optB88-vdW run on trigonal Cu₂GaAlO₄ (copper gallium aluminum oxide) [P-3m1], biaxially strained by +1.6% in the (0001) plane (remark: doubtful) finished: reciprocal of the direction-averaged inverse hole effective mass = 3.989 m_e
SevenNet-0 (machine-learned potential) run on Zn2Ti2SnO8 [C2/m] finished: V/N = 12.0 Å^3/atom
GGA-PBEsol run on t-O₂Zr, shear strain of +2.25% between the [100] and [001] directions finished: elastic strain energy = 0.565 meV/atom, shear stress = 0.734 GPa
r²SCAN run on monoclinic Fe-Au-Co-Ni compound Fe₃Au₅CoNi [Pm], lattice parameters set to Fe₃Pt₅CoNi values finished: D(E) averaged from about 0.2 eV below to about 0.2 eV above E_F = 0.614 states/eV per atom, electron spin polarization in an energy window around E_F = -62.44 %, highest spin moment of any atom = 3.091 Bohr magnetons
rev-vdW-DF2 run on WMnSe4 [C2/m] finished: net spin moment = 0.33 Bohr magnetons per atom
HLE17 run on MoReS4 [P-6m2] finished: computed band-gap energy = 0.00 eV
r²SCAN run on 21H-CSi [P3m1], biaxially strained by -1.5% in the (0001) plane finished: elastic strain energy = 9.373 meV/atom, average in-plane stress (tensile positive) = -9.972 GPa
PET-MAD-S 1.6 (machine-learned potential) run on rhombohedral Al₇AsP₂Sb₄ [R3m] finished: K_0 = 60 GPa